Compound  Symmetry  Method  Result
(001)-oriented Ba₃Cd₄O₇ surface  C2/m  DFT-r2SCAN  γ_surf 0.80 J m⁻²
Ta₄HgSe₂  I4/mmm  r2SCAN+rVV10  K_0 72 GPa